DFT results

4H-SiC (space group P63mc), interstitial Cu, 4H polytype, charge +1, atom: Cu with 4 C at 1.96 to 1.97 Å and 6 Si at 2.30 Å, part of the defect by r2SCAN ΔSCF (remark: such values missed their lab check, which had only other elements) → ΔE_B(Cu 2p) relative to Cu_Si (q = -3) 4.82 eV, initial-state contribution to the Cu 2p core-level shift relative to substitutional Cu on the Si site in charge state -3 4.47 eV, final-state contribution to the Cu 2p core-level shift relative to Cu on the Si site in charge state -3 0.35 eV
m-hafnium dioxide, Cu interstitial defect (Cu_{i}), charge +1, atom: Cu with 4 O at 1.91 to 2.44 Å and 4 Hf at 2.57 to 2.84 Å, part of the defect by r2SCAN ΔSCF (remark: such values missed their lab check, which had only other elements) → ΔE_B(Cu 2p) relative to Cu_Hf (q = -3) 3.23 eV, initial-state contribution to the Cu 2p core-level shift relative to substitutional Cu on the Hf site in charge state -3 3.59 eV, final-state contribution to the Cu 2p core-level shift relative to Cu on the Hf site in charge state -3 -0.36 eV
cuprite dicopper oxide, vacancy on the O sublattice paired with a vacancy on the O sublattice (VO–VO), charge 0, atom: Cu with 1 O at 1.96 Å and 3 Cu at 2.45 to 2.46 Å, 1.5 Å from the defect by r2SCAN ΔSCF (remark: such values missed their lab check, which had only other elements) → binding-energy shift of the Cu 2p photoemission peak from its position in the defect-free material -0.08 eV, initial-state term of ΔE_B(Cu 2p) (defective minus perfect crystal) -0.11 eV, core-hole screening component of the copper 2p XPS chemical shift vs. the defect-free crystal 0.03 eV